First-principles data

compound, case, theory, remark, result
α-cristobalite SiO2(101) with 4.9 single silanols per nm², "N atom (in C4H12NSi; bonded to 2 C and Si; accepting an H bond from O) of the adsorbed product of the step O-H* + SiMe2(NMe2)2 → O-SiMe2(NMe2)* + HNMe2, coverage 0.61 per nm²", r²SCAN+rVV10, the product may have lower forms, N–C bond length 1.47 Å; N–Si bond length 1.76 Å; H···acceptor distance of the hydrogen bond accepted from O 1.59 Å; Δz above the uppermost heavy atom of the adsorbate-free surface 1.7 Å
bare RuAl(110), "N atom (bonded to 2 C and Al) of intact adsorbed Al(NMe2)3, coverage 1.00 per nm²", r²SCAN+rVV10, -, N–C bond length 1.43 Å; N–Al bond length 1.90 Å; Δz above the uppermost heavy atom of the adsorbate-free surface 3.1 Å